Relaxed structures from a DFT study of these cases:
- the reaction CuCl(TMEDA)* + H* (on O) → Cu vacancy holding 1 H + CuCl(TMEDA)(g) (TMEDA = tetramethylethylenediamine) at a top Cu atom (originally bonded to 1 O) on bare Cu2O(111)
- the reaction Cu* + HCl(g) + TMEDA(g) → Cu vacancy holding 1 H + CuCl(TMEDA)(g) (TMEDA = tetramethylethylenediamine) at a top Cu atom (originally bonded to 1 O) on bare Cu2O(111)
- the vacancy left by removing a top Cu atom (originally bonded to 1 O) and putting 1 H in its place on bare Cu2O(111)
- the etch reaction 1/2 Cu2O(s) + HCl(g) + TMEDA(g) → CuCl(TMEDA)(g) + 0.5 H2O(g) (TMEDA = tetramethylethylenediamine) of bulk Cu2O (Pn-3m)
- a top Cu atom (originally bonded to 1 O) carrying 1 Cl and 1 TMEDA (the surface has 1 H on its O atoms; TMEDA = tetramethylethylenediamine) on bare Cu2O(111)

They can include metastable forms and reference structures, such as a clean host or a free molecule. Learned potentials proposed many of the starting structures, and made any amorphous part.

A slab (C6ClCu64H17N2O32, net moment 2 μB), relaxed in r2SCAN+rVV10 with the first 48 atoms held:
122
Lattice="11.9648 0 0 -5.9824 10.3618 0 0 0 27.5" pbc="T T F"
O 3.5 1.739 6
O 9.482 1.739 6
O 0.509 6.92 6
O 6.491 6.92 6
Cu -1.04 2.603 6.627
Cu 4.942 2.603 6.627
Cu -4.031 7.784 6.627
Cu 1.951 7.784 6.627
Cu 3.378 0.077 6.687
Cu 9.361 0.077 6.687
Cu 2.124 2.662 6.716
Cu 8.107 2.662 6.716
Cu 0.387 5.258 6.687
Cu 6.369 5.258 6.687
Cu -0.867 7.843 6.716
Cu 5.116 7.843 6.716
O 0.505 3.472 7.111
O 6.487 3.472 7.111
O -2.486 8.653 7.111
O 3.496 8.653 7.111
Cu -2.011 4.684 7.224
Cu 3.971 4.684 7.224
Cu -5.002 9.865 7.224
Cu 0.98 9.865 7.224
O -0.15 0.395 8.472
O 5.833 0.395 8.472
O -3.141 5.576 8.472
O 2.841 5.576 8.472
Cu 0.05 3.676 8.914
Cu 6.032 3.676 8.914
Cu -2.941 8.857 8.914
Cu 3.041 8.857 8.914
Cu 1.334 1.229 9.211
Cu 4.325 1.218 9.158
Cu 7.316 1.229 9.211
Cu 10.307 1.218 9.158
Cu -1.658 6.41 9.211
Cu 1.334 6.399 9.158
Cu 4.325 6.41 9.211
Cu 7.316 6.399 9.158
Cu 2.772 3.872 9.252
Cu 8.754 3.872 9.252
Cu -0.219 9.053 9.252
Cu 5.763 9.053 9.252
O 2.842 2.11 9.836
O 8.824 2.11 9.836
O -0.149 7.291 9.836
O 5.833 7.291 9.836
O 5.685 3.842 10.745
O -3.381 9.086 10.729
O -0.095 3.662 10.764
O 2.86 9.057 10.751
Cu -3.174 7.302 11.223
Cu 7.251 4.663 11.35
Cu 5.72 2.094 11.417
Cu -1.569 4.587 11.403
Cu 4.204 4.758 11.449
Cu 2.758 7.314 11.444
Cu -1.82 9.854 11.39
Cu 1.304 9.855 11.385
Cu -4.979 10.043 11.375
Cu 4.449 10.028 11.417
Cu -0.211 1.848 11.483
Cu 1.334 4.665 11.453
Cu 2.732 1.871 11.641
Cu -0.264 7.137 11.634
Cu 8.909 2.102 11.654
Cu 5.848 7.528 11.656
O -3.119 5.507 11.836
O 5.723 0.315 12
O 2.746 5.616 12.138
Cu 11.69 0.395 13.336
Cu 8.201 6.316 13.412
O 2.876 1.801 13.464
O 8.772 2.219 13.479
O -0.342 7.068 13.458
O 5.73 7.432 13.49
Cu 1.179 8.147 13.57
Cu 4.182 8.421 13.559
Cu 8.72 0.403 13.677
Cu 1.237 2.609 13.725
Cu 4.357 2.866 13.655
Cu 7.192 3.11 13.693
Cu -0.222 5.234 13.667
Cu 5.778 5.611 13.66
Cu -1.488 2.828 13.767
Cu 5.748 0.14 13.857
Cu 2.942 0.054 13.994
Cu -1.877 7.935 13.999
O 5.688 3.921 14.243
O 2.615 9.051 14.169
Cu -4.755 8.236 14.27
O -0.042 3.626 14.481
H 3.012 6.64 14.893
O -3.154 8.838 14.882
O 6.049 9.787 14.933
H 1.888 5.276 15.016
C 2.492 5.982 15.589
H -5.494 10.318 15.618
Cu 0.023 7.908 15.734
H -2.756 6.3 15.972
Cl -0.067 10.22 15.976
H -1.4 5.174 16.149
H 3.238 5.424 16.172
H 2.917 8.43 16.445
N 1.632 6.78 16.483
C -2.016 5.907 16.673
H 0.612 5.001 16.845
H -2.775 8.392 17.076
N -1.197 7.023 17.177
C 2.48 7.762 17.187
C 0.965 5.857 17.427
H -2.541 5.414 17.502
H 3.275 7.247 17.744
C -2.079 8.009 17.822
H 1.882 8.359 17.875
C -0.191 6.527 18.139
H 1.69 5.48 18.162
H -1.482 8.839 18.197
H 0.162 7.385 18.715
H -2.629 7.546 18.652
H -0.653 5.824 18.847

A slab (C6ClCu64H17N2O32), relaxed in r2SCAN+rVV10 with the first 48 atoms held:
122
Lattice="11.9648 0 0 -5.9824 10.3618 0 0 0 27.5" pbc="T T F"
O 3.5 1.739 6
O 9.482 1.739 6
O 0.509 6.92 6
O 6.491 6.92 6
Cu -1.04 2.603 6.627
Cu 4.942 2.603 6.627
Cu -4.031 7.784 6.627
Cu 1.951 7.784 6.627
Cu 3.378 0.077 6.687
Cu 9.361 0.077 6.687
Cu 2.124 2.662 6.716
Cu 8.107 2.662 6.716
Cu 0.387 5.258 6.687
Cu 6.369 5.258 6.687
Cu -0.867 7.843 6.716
Cu 5.116 7.843 6.716
O 0.505 3.472 7.111
O 6.487 3.472 7.111
O -2.486 8.653 7.111
O 3.496 8.653 7.111
Cu -2.011 4.684 7.224
Cu 3.971 4.684 7.224
Cu -5.002 9.865 7.224
Cu 0.98 9.865 7.224
O -0.15 0.395 8.472
O 5.833 0.395 8.472
O -3.141 5.576 8.472
O 2.841 5.576 8.472
Cu 0.05 3.676 8.914
Cu 6.032 3.676 8.914
Cu -2.941 8.857 8.914
Cu 3.041 8.857 8.914
Cu 1.334 1.229 9.211
Cu 4.325 1.218 9.158
Cu 7.316 1.229 9.211
Cu 10.307 1.218 9.158
Cu -1.658 6.41 9.211
Cu 1.334 6.399 9.158
Cu 4.325 6.41 9.211
Cu 7.316 6.399 9.158
Cu 2.772 3.872 9.252
Cu 8.754 3.872 9.252
Cu -0.219 9.053 9.252
Cu 5.763 9.053 9.252
O 2.842 2.11 9.836
O 8.824 2.11 9.836
O -0.149 7.291 9.836
O 5.833 7.291 9.836
O -0.221 3.901 10.737
O 5.578 3.945 10.7
O -3.169 8.966 10.721
O 2.7 8.975 10.737
Cu -0.19 2.135 11.298
Cu 4.248 9.825 11.311
Cu 5.652 2.217 11.39
Cu -1.732 4.708 11.448
Cu 7.131 4.724 11.374
Cu -4.651 9.829 11.421
Cu -1.712 9.903 11.397
Cu 1.251 9.897 11.44
Cu 1.233 4.785 11.52
Cu 4.107 4.802 11.495
Cu -3.218 7.26 11.451
Cu 2.668 7.292 11.544
Cu 2.586 1.978 11.656
Cu 8.571 2.163 11.665
Cu -0.188 7.27 11.668
Cu 5.813 7.535 11.66
O -0.205 0.368 11.876
O 5.746 0.473 12.027
O 8.678 5.514 12.054
O 2.672 5.622 12.266
Cu 10.829 0.862 13.449
Cu 2.755 0.027 13.54
O 2.384 1.912 13.486
O 8.252 2.302 13.488
O -0.318 7.306 13.497
O 5.794 7.72 13.486
Cu -1.92 8.347 13.515
Cu 3.847 3.047 13.628
Cu 5.519 5.884 13.636
Cu 6.687 3.255 13.673
Cu -0.407 5.465 13.681
Cu -4.312 8.261 13.685
Cu 1.21 8.312 13.745
Cu 5.325 0.511 13.841
Cu 0.792 2.79 13.776
Cu 8.153 5.64 13.822
Cu 4.193 8.594 13.766
Cu 8.464 0.525 13.918
Cu 9.88 3.055 13.91
O 5.181 4.165 14.097
O -0.546 3.816 14.415
O 2.628 9.184 14.448
O 7.579 5.839 15.524
Cu -2.815 9.146 15.539
H 5.996 9.409 15.642
H 6.96 5.128 15.736
Cl 4.821 0.82 15.873
H 1.037 1.102 16.046
H -0.642 6.714 15.953
H -2.312 6.096 16.119
H 6.559 7.912 16.394
C -1.494 6.604 16.625
C 6.39 8.976 16.565
N -4.314 9.658 16.906
C 1.422 0.741 17.002
H 0.023 8.702 17.035
N -1.933 7.942 17.059
H 2.354 1.261 17.215
H 5.647 9.12 17.363
H -1.178 6.006 17.492
H -3.768 7.081 17.518
C -0.797 8.58 17.742
H 0.683 0.961 17.785
C -3.087 7.803 17.974
H -1.062 9.567 18.111
C -3.779 9.137 18.181
H -0.466 7.95 18.579
H -3.075 9.876 18.567
H -2.757 7.399 18.943
H -4.585 9.033 18.92

A slab (C6ClCu64H17N2O32, net moment 2 μB), relaxed in r2SCAN+rVV10 with the first 48 atoms held:
122
Lattice="11.9648 0 0 -5.9824 10.3618 0 0 0 27.5" pbc="T T F"
O 3.5 1.739 6
O 9.482 1.739 6
O 0.509 6.92 6
O 6.491 6.92 6
Cu -1.04 2.603 6.627
Cu 4.942 2.603 6.627
Cu -4.031 7.784 6.627
Cu 1.951 7.784 6.627
Cu 3.378 0.077 6.687
Cu 9.361 0.077 6.687
Cu 2.124 2.662 6.716
Cu 8.107 2.662 6.716
Cu 0.387 5.258 6.687
Cu 6.369 5.258 6.687
Cu -0.867 7.843 6.716
Cu 5.116 7.843 6.716
O 0.505 3.472 7.111
O 6.487 3.472 7.111
O -2.486 8.653 7.111
O 3.496 8.653 7.111
Cu -2.011 4.684 7.224
Cu 3.971 4.684 7.224
Cu -5.002 9.865 7.224
Cu 0.98 9.865 7.224
O -0.15 0.395 8.472
O 5.833 0.395 8.472
O -3.141 5.576 8.472
O 2.841 5.576 8.472
Cu 0.05 3.676 8.914
Cu 6.032 3.676 8.914
Cu -2.941 8.857 8.914
Cu 3.041 8.857 8.914
Cu 1.334 1.229 9.211
Cu 4.325 1.218 9.158
Cu 7.316 1.229 9.211
Cu 10.307 1.218 9.158
Cu -1.658 6.41 9.211
Cu 1.334 6.399 9.158
Cu 4.325 6.41 9.211
Cu 7.316 6.399 9.158
Cu 2.772 3.872 9.252
Cu 8.754 3.872 9.252
Cu -0.219 9.053 9.252
Cu 5.763 9.053 9.252
O 2.842 2.11 9.836
O 8.824 2.11 9.836
O -0.149 7.291 9.836
O 5.833 7.291 9.836
O -0.218 3.896 10.74
O 5.566 3.952 10.699
O -3.161 8.963 10.724
O 2.705 8.968 10.739
Cu -0.189 2.13 11.3
Cu 4.25 9.827 11.307
Cu 5.649 2.226 11.396
Cu -1.726 4.709 11.447
Cu 7.121 4.721 11.381
Cu -3.217 7.25 11.435
Cu -4.646 9.83 11.409
Cu -1.702 9.907 11.383
Cu 1.252 9.888 11.434
Cu 1.23 4.791 11.525
Cu 4.1 4.802 11.518
Cu 2.663 7.282 11.546
Cu 2.603 1.984 11.659
Cu 8.572 2.161 11.664
Cu -0.189 7.262 11.669
Cu 5.812 7.516 11.662
O -0.199 0.363 11.873
O 5.753 0.476 12.019
O 8.679 5.506 12.05
O 2.665 5.62 12.291
Cu 10.831 0.85 13.446
Cu 2.772 0.023 13.534
O 2.399 1.905 13.49
O 8.261 2.294 13.488
O -0.323 7.297 13.501
O 5.798 7.719 13.489
Cu -1.917 8.341 13.496
Cu 3.856 3.052 13.632
Cu 5.522 5.881 13.637
Cu 6.698 3.252 13.671
Cu -0.394 5.45 13.665
Cu -4.307 8.261 13.659
Cu 1.209 8.307 13.735
Cu 5.348 0.495 13.834
Cu 0.802 2.785 13.772
Cu 8.157 5.639 13.817
Cu 4.194 8.595 13.764
Cu 8.466 0.515 13.915
Cu 9.891 3.046 13.903
O 5.196 4.164 14.11
O -0.537 3.808 14.417
O 2.625 9.174 14.451
O 7.595 5.841 15.524
Cu -2.792 9.124 15.529
H 6.03 9.392 15.626
H 6.975 5.132 15.737
Cl 4.847 0.792 15.87
H -0.636 6.695 15.929
H 1.073 1.085 16.018
H -2.306 6.08 16.112
H 6.592 7.897 16.382
C 6.423 8.962 16.549
C -1.481 6.587 16.609
N -4.279 9.644 16.89
C 1.457 0.729 16.977
N -1.913 7.927 17.046
H 0.046 8.681 17.013
H 2.39 1.25 17.188
H 5.683 9.111 17.348
H -1.158 5.991 17.474
H -3.747 7.072 17.516
C -0.77 8.56 17.724
H 0.717 0.952 17.757
C -3.062 7.793 17.968
H -1.029 9.546 18.098
C -3.747 9.13 18.169
H -0.437 7.925 18.556
H -3.041 9.869 18.551
H -2.729 7.391 18.936
H -4.556 9.035 18.907

A slab (C6ClCu64H17N2O32), relaxed in r2SCAN+rVV10 with the first 48 atoms held:
122
Lattice="11.9648 0 0 -5.9824 10.3618 0 0 0 27.5" pbc="T T F"
O 3.5 1.739 6
O 9.482 1.739 6
O 0.509 6.92 6
O 6.491 6.92 6
Cu -1.04 2.603 6.627
Cu 4.942 2.603 6.627
Cu -4.031 7.784 6.627
Cu 1.951 7.784 6.627
Cu 3.378 0.077 6.687
Cu 9.361 0.077 6.687
Cu 2.124 2.662 6.716
Cu 8.107 2.662 6.716
Cu 0.387 5.258 6.687
Cu 6.369 5.258 6.687
Cu -0.867 7.843 6.716
Cu 5.116 7.843 6.716
O 0.505 3.472 7.111
O 6.487 3.472 7.111
O -2.486 8.653 7.111
O 3.496 8.653 7.111
Cu -2.011 4.684 7.224
Cu 3.971 4.684 7.224
Cu -5.002 9.865 7.224
Cu 0.98 9.865 7.224
O -0.15 0.395 8.472
O 5.833 0.395 8.472
O -3.141 5.576 8.472
O 2.841 5.576 8.472
Cu 0.05 3.676 8.914
Cu 6.032 3.676 8.914
Cu -2.941 8.857 8.914
Cu 3.041 8.857 8.914
Cu 1.334 1.229 9.211
Cu 4.325 1.218 9.158
Cu 7.316 1.229 9.211
Cu 10.307 1.218 9.158
Cu -1.658 6.41 9.211
Cu 1.334 6.399 9.158
Cu 4.325 6.41 9.211
Cu 7.316 6.399 9.158
Cu 2.772 3.872 9.252
Cu 8.754 3.872 9.252
Cu -0.219 9.053 9.252
Cu 5.763 9.053 9.252
O 2.842 2.11 9.836
O 8.824 2.11 9.836
O -0.149 7.291 9.836
O 5.833 7.291 9.836
O -0.194 3.906 10.741
O 5.584 3.957 10.703
O -3.183 8.957 10.718
O 2.684 8.984 10.733
Cu -0.188 2.138 11.299
Cu 4.235 9.828 11.302
Cu 5.644 2.222 11.382
Cu -1.709 4.704 11.449
Cu 7.152 4.718 11.367
Cu -3.219 7.246 11.443
Cu -4.663 9.826 11.421
Cu -1.73 9.903 11.393
Cu 1.233 9.905 11.429
Cu 1.253 4.794 11.537
Cu 4.136 4.842 11.518
Cu 2.657 7.306 11.546
Cu 2.564 1.956 11.652
Cu 8.563 2.177 11.663
Cu -0.193 7.244 11.669
Cu 5.782 7.523 11.661
O 11.746 0.368 11.869
O 5.726 0.476 12.02
O 8.703 5.502 12.061
O 2.687 5.642 12.282
Cu 10.807 0.862 13.438
Cu 2.759 0.013 13.544
O 2.347 1.883 13.483
O 8.238 2.324 13.485
O -0.324 7.294 13.499
O 5.75 7.734 13.481
Cu -1.938 8.32 13.48
Cu 3.794 3.028 13.617
Cu -4.356 8.281 13.625
Cu 6.653 3.249 13.659
Cu -0.395 5.459 13.703
Cu 5.483 5.891 13.695
Cu 1.198 8.324 13.72
Cu 5.326 0.489 13.841
Cu 0.766 2.773 13.795
Cu 8.059 5.653 13.786
Cu 4.162 8.618 13.771
Cu 8.44 0.548 13.916
Cu 9.873 3.06 13.912
O 5.13 4.139 14.071
O -0.557 3.814 14.442
O 2.597 9.208 14.449
O 7.148 5.902 15.35
Cu -2.878 9.033 15.495
H 6.852 5.05 15.697
H 6.003 9.788 15.723
Cl 4.819 0.821 15.871
H -1.539 6.113 15.919
H 0.112 7.737 16.059
H 6.255 8.087 16.176
H 1.518 1.121 16.499
C 6.294 9.117 16.534
H -3.111 6.29 16.683
C -2.049 6.485 16.811
N -1.782 7.927 16.941
C -0.323 8.117 16.985
N -4.297 9.441 16.956
H -0.084 9.173 17.074
C 1.738 0.492 17.363
H 5.59 9.251 17.368
H 2.733 0.751 17.718
H -1.655 5.943 17.684
H -4.308 7.561 17.85
H 0.107 7.56 17.83
C -3.894 8.548 18.063
H 1 0.689 18.152
C -2.384 8.463 18.178
H -1.957 9.455 18.343
H -2.111 7.834 19.04
H -4.327 8.894 19.012

A slab (C6ClCu64H17N2O32, net moment 2 μB), relaxed in r2SCAN+rVV10 with the first 48 atoms held:
122
Lattice="11.9648 0 0 -5.9824 10.3618 0 0 0 27.5" pbc="T T F"
O 3.5 1.739 6
O 9.482 1.739 6
O 0.509 6.92 6
O 6.491 6.92 6
Cu -1.04 2.603 6.627
Cu 4.942 2.603 6.627
Cu -4.031 7.784 6.627
Cu 1.951 7.784 6.627
Cu 3.378 0.077 6.687
Cu 9.361 0.077 6.687
Cu 2.124 2.662 6.716
Cu 8.107 2.662 6.716
Cu 0.387 5.258 6.687
Cu 6.369 5.258 6.687
Cu -0.867 7.843 6.716
Cu 5.116 7.843 6.716
O 0.505 3.472 7.111
O 6.487 3.472 7.111
O -2.486 8.653 7.111
O 3.496 8.653 7.111
Cu -2.011 4.684 7.224
Cu 3.971 4.684 7.224
Cu -5.002 9.865 7.224
Cu 0.98 9.865 7.224
O -0.15 0.395 8.472
O 5.833 0.395 8.472
O -3.141 5.576 8.472
O 2.841 5.576 8.472
Cu 0.05 3.676 8.914
Cu 6.032 3.676 8.914
Cu -2.941 8.857 8.914
Cu 3.041 8.857 8.914
Cu 1.334 1.229 9.211
Cu 4.325 1.218 9.158
Cu 7.316 1.229 9.211
Cu 10.307 1.218 9.158
Cu -1.658 6.41 9.211
Cu 1.334 6.399 9.158
Cu 4.325 6.41 9.211
Cu 7.316 6.399 9.158
Cu 2.772 3.872 9.252
Cu 8.754 3.872 9.252
Cu -0.219 9.053 9.252
Cu 5.763 9.053 9.252
O 2.842 2.11 9.836
O 8.824 2.11 9.836
O -0.149 7.291 9.836
O 5.833 7.291 9.836
O -0.16 3.899 10.749
O 5.572 3.959 10.706
O -3.191 8.947 10.719
O 2.675 8.977 10.732
Cu -0.185 2.13 11.302
Cu 4.221 9.83 11.297
Cu 5.629 2.223 11.388
Cu -1.677 4.705 11.439
Cu 7.154 4.695 11.358
Cu -3.225 7.225 11.413
Cu -4.677 9.821 11.396
Cu -1.733 9.896 11.376
Cu 1.216 9.885 11.428
Cu 1.288 4.795 11.546
Cu 4.157 4.869 11.563
Cu 2.651 7.303 11.556
Cu 2.562 1.959 11.654
Cu 8.559 2.16 11.66
Cu -0.208 7.242 11.67
Cu 5.753 7.461 11.667
O 11.737 0.358 11.864
O 5.717 0.471 12.013
O 8.717 5.478 12.037
O 2.7 5.655 12.332
Cu 10.804 0.831 13.443
O 2.321 1.85 13.485
O 8.248 2.293 13.482
O -0.356 7.283 13.502
O 5.711 7.689 13.485
Cu -1.975 8.293 13.461
Cu -3.236 10.351 13.53
Cu -4.4 8.273 13.579
Cu 3.778 2.982 13.652
Cu 6.645 3.184 13.667
Cu -0.403 5.444 13.699
Cu 8.042 5.657 13.744
Cu 1.173 8.312 13.717
Cu 5.328 0.457 13.834
Cu 0.749 2.757 13.803
Cu 5.455 5.835 13.751
Cu 4.131 8.596 13.764
Cu 8.436 0.518 13.917
Cu 9.879 3.037 13.907
O 5.131 4.069 14.119
O -0.565 3.808 14.459
O 2.572 9.182 14.467
O 7.007 5.881 15.252
Cu -2.915 8.992 15.474
H 6.824 5.018 15.647
H 6.004 9.846 15.664
Cl 4.843 0.715 15.881
H -1.751 6.019 15.921
H -0.014 7.549 16.027
H 6.2 8.149 16.147
H 1.575 1.148 16.416
C 6.267 9.181 16.491
H -3.303 6.291 16.698
C -2.231 6.428 16.813
N -1.885 7.855 16.924
N -4.321 9.474 16.923
C -0.417 7.964 16.952
H -0.12 9.007 17.026
C 1.752 0.533 17.299
H 5.558 9.351 17.313
H 2.746 0.765 17.673
H -1.861 5.876 17.689
H -0.012 7.395 17.8
H 7.547 7.625 17.878
H 1.001 0.77 18.064
C -3.952 8.596 18.055
C -2.447 8.44 18.159
H -1.972 9.414 18.299
H -2.195 7.815 19.028
H -4.359 8.992 18.995

A slab (C6ClCu64H17N2O32), relaxed in r2SCAN+rVV10 with the first 48 atoms held:
122
Lattice="11.9648 0 0 -5.9824 10.3618 0 0 0 27.5" pbc="T T F"
O 3.5 1.739 6
O 9.482 1.739 6
O 0.509 6.92 6
O 6.491 6.92 6
Cu -1.04 2.603 6.627
Cu 4.942 2.603 6.627
Cu -4.031 7.784 6.627
Cu 1.951 7.784 6.627
Cu 3.378 0.077 6.687
Cu 9.361 0.077 6.687
Cu 2.124 2.662 6.716
Cu 8.107 2.662 6.716
Cu 0.387 5.258 6.687
Cu 6.369 5.258 6.687
Cu -0.867 7.843 6.716
Cu 5.116 7.843 6.716
O 0.505 3.472 7.111
O 6.487 3.472 7.111
O -2.486 8.653 7.111
O 3.496 8.653 7.111
Cu -2.011 4.684 7.224
Cu 3.971 4.684 7.224
Cu -5.002 9.865 7.224
Cu 0.98 9.865 7.224
O -0.15 0.395 8.472
O 5.833 0.395 8.472
O -3.141 5.576 8.472
O 2.841 5.576 8.472
Cu 0.05 3.676 8.914
Cu 6.032 3.676 8.914
Cu -2.941 8.857 8.914
Cu 3.041 8.857 8.914
Cu 1.334 1.229 9.211
Cu 4.325 1.218 9.158
Cu 7.316 1.229 9.211
Cu 10.307 1.218 9.158
Cu -1.658 6.41 9.211
Cu 1.334 6.399 9.158
Cu 4.325 6.41 9.211
Cu 7.316 6.399 9.158
Cu 2.772 3.872 9.252
Cu 8.754 3.872 9.252
Cu -0.219 9.053 9.252
Cu 5.763 9.053 9.252
O 2.842 2.11 9.836
O 8.824 2.11 9.836
O -0.149 7.291 9.836
O 5.833 7.291 9.836
O -0.194 3.888 10.745
O 5.636 3.898 10.722
O 2.768 8.86 10.748
O -3.275 9.076 10.703
Cu -1.721 9.921 11.326
Cu 5.776 2.171 11.383
Cu -3.243 7.331 11.368
Cu 1.345 9.838 11.428
Cu -4.765 9.935 11.416
Cu -0.229 2.173 11.475
Cu -1.693 4.73 11.46
Cu 4.181 4.748 11.539
Cu 7.151 4.7 11.454
Cu 4.197 9.8 11.483
Cu 1.271 4.694 11.608
Cu 2.799 7.181 11.584
Cu 2.678 2.095 11.663
Cu 8.687 2.051 11.658
Cu 5.724 7.219 11.663
Cu -0.282 7.304 11.662
O 5.817 0.406 11.925
O 8.701 5.566 12.004
O 11.648 0.409 12.072
O 2.722 5.516 12.33
Cu -4.531 8.315 13.418
O 2.579 2 13.498
O 8.606 2.04 13.488
O 5.816 7.264 13.497
O -0.446 7.391 13.491
Cu -2.04 8.453 13.476
Cu 2.661 0.087 13.6
Cu 8.656 0.22 13.732
Cu 5.061 0.316 13.683
Cu 1.05 2.995 13.683
Cu 10.154 2.995 13.723
Cu 5.725 5.422 13.707
Cu -0.421 5.561 13.678
Cu 4.192 8.119 13.68
Cu 1.163 8.227 13.726
Cu 4.197 2.791 13.837
Cu 7.005 2.887 13.794
Cu -3.239 6.136 13.755
Cu 0.103 0.142 13.86
O -0.375 3.884 14.323
O 2.71 8.894 14.348
O 5.58 3.769 14.443
O -3.226 6.772 15.448
Cu -3.429 8.798 15.491
Cl -5.358 10.235 15.905
H 7.895 6.603 15.965
H 5.047 6.082 16.266
H -1.018 7.68 16.611
H 5.259 7.815 16.581
H -0.745 9.433 16.642
H 6.657 4.525 16.936
C 5.393 6.816 16.997
C -1.157 8.589 17.197
N 6.807 6.58 17.279
N -2.6 8.805 17.415
H 3.543 0.534 17.471
C 7.007 5.201 17.719
H -2.676 6.771 17.848
H 8.066 5.007 17.889
H 4.775 6.718 17.904
H 6.862 8.513 18.035
C -2.795 10.086 18.108
C -3.119 7.685 18.244
H -0.626 8.497 18.155
C 7.321 7.549 18.258
H -3.852 10.252 18.306
H 6.453 4.99 18.648
H -2.242 10.1 19.058
H 6.99 7.263 19.27
H -2.743 7.82 19.268

A slab (C6ClCu64H17N2O32), relaxed in r2SCAN+rVV10 with the first 48 atoms held:
122
Lattice="11.9648 0 0 -5.9824 10.3618 0 0 0 27.5" pbc="T T F"
O 3.5 1.739 6
O 9.482 1.739 6
O 0.509 6.92 6
O 6.491 6.92 6
Cu -1.04 2.603 6.627
Cu 4.942 2.603 6.627
Cu -4.031 7.784 6.627
Cu 1.951 7.784 6.627
Cu 3.378 0.077 6.687
Cu 9.361 0.077 6.687
Cu 2.124 2.662 6.716
Cu 8.107 2.662 6.716
Cu 0.387 5.258 6.687
Cu 6.369 5.258 6.687
Cu -0.867 7.843 6.716
Cu 5.116 7.843 6.716
O 0.505 3.472 7.111
O 6.487 3.472 7.111
O -2.486 8.653 7.111
O 3.496 8.653 7.111
Cu -2.011 4.684 7.224
Cu 3.971 4.684 7.224
Cu -5.002 9.865 7.224
Cu 0.98 9.865 7.224
O -0.15 0.395 8.472
O 5.833 0.395 8.472
O -3.141 5.576 8.472
O 2.841 5.576 8.472
Cu 0.05 3.676 8.914
Cu 6.032 3.676 8.914
Cu -2.941 8.857 8.914
Cu 3.041 8.857 8.914
Cu 1.334 1.229 9.211
Cu 4.325 1.218 9.158
Cu 7.316 1.229 9.211
Cu 10.307 1.218 9.158
Cu -1.658 6.41 9.211
Cu 1.334 6.399 9.158
Cu 4.325 6.41 9.211
Cu 7.316 6.399 9.158
Cu 2.772 3.872 9.252
Cu 8.754 3.872 9.252
Cu -0.219 9.053 9.252
Cu 5.763 9.053 9.252
O 2.842 2.11 9.836
O 8.824 2.11 9.836
O -0.149 7.291 9.836
O 5.833 7.291 9.836
O -0.187 3.9 10.744
O 5.634 3.896 10.722
O 2.771 8.865 10.749
O -3.274 9.085 10.703
Cu -1.715 9.921 11.323
Cu 5.77 2.167 11.378
Cu 7.155 4.699 11.438
Cu -3.244 7.339 11.361
Cu 1.339 9.828 11.43
Cu -4.769 9.945 11.41
Cu -0.242 2.187 11.477
Cu -1.695 4.729 11.451
Cu 4.178 4.741 11.54
Cu 4.204 9.807 11.471
Cu 1.282 4.709 11.592
Cu 2.788 7.194 11.599
Cu 2.668 2.102 11.664
Cu 8.706 2.068 11.661
Cu 5.746 7.223 11.662
Cu -0.271 7.339 11.664
O 5.82 0.406 11.933
O 8.702 5.573 11.988
O 11.648 0.421 12.069
O 2.73 5.525 12.332
Cu -4.522 8.327 13.397
O 2.548 2.015 13.5
O 8.619 2.053 13.492
O 5.835 7.256 13.496
O -0.444 7.448 13.492
Cu -2.055 8.482 13.497
Cu 2.619 0.103 13.625
Cu 8.688 0.234 13.742
Cu 5.013 0.377 13.665
Cu 1.032 3.028 13.703
Cu 10.15 3.034 13.734
Cu 5.74 5.416 13.7
Cu -0.445 5.621 13.7
Cu -3.248 6.112 13.749
Cu 4.223 8.13 13.681
Cu 1.194 8.238 13.713
Cu 4.165 2.809 13.833
Cu 7.011 2.888 13.797
Cu 0.049 0.122 13.864
O -0.386 3.94 14.329
O 2.74 8.902 14.343
O 5.572 3.761 14.427
O -3.249 6.769 15.439
Cu -3.496 8.778 15.509
Cl -5.416 10.213 15.914
H 7.878 6.577 15.957
H 5.02 6.02 16.237
H -1.083 7.678 16.62
H 5.211 7.753 16.572
H -0.834 9.435 16.648
H 6.645 4.476 16.89
C 5.355 6.751 16.977
C -1.23 8.585 17.206
N 6.77 6.528 17.262
N -2.675 8.781 17.431
H 3.431 0.512 17.492
C 6.987 5.145 17.683
H 8.049 4.961 17.85
H 4.735 6.636 17.881
H -2.718 6.744 17.858
H 6.792 8.451 18.048
C -2.886 10.055 18.13
H -0.693 8.502 18.161
C 7.264 7.489 18.259
C -3.178 7.649 18.254
H -3.944 10.202 18.337
H 6.436 4.915 18.609
H -2.325 10.076 19.074
H 6.933 7.183 19.265
H -2.81 7.787 19.28

A molecule (C6ClCuH16N2), relaxed in r2SCAN+rVV10:
26
C6ClCuH16N2
Cu -1.204 -1.18 0.15
Cl -2.754 -1.876 1.346
N 0.146 -0.788 -1.217
C -0.393 -0.966 -2.579
C 1.289 -1.705 -1.04
C 0.579 0.621 -1.048
C 0.868 0.965 0.407
N -0.276 0.654 1.251
C 0.087 0.366 2.631
C -1.316 1.673 1.196
H -0.712 -1.998 -2.705
H -1.255 -0.315 -2.714
H 0.369 -0.725 -3.334
H 2.083 -1.478 -1.765
H 1.687 -1.621 -0.032
H 0.947 -2.728 -1.187
H 1.468 0.817 -1.665
H -0.228 1.249 -1.426
H 1.723 0.388 0.764
H 1.16 2.027 0.466
H -0.801 0.014 3.156
H 0.489 1.249 3.152
H 0.832 -0.429 2.656
H -1.613 1.858 0.163
H -0.982 2.623 1.643
H -2.193 1.307 1.73
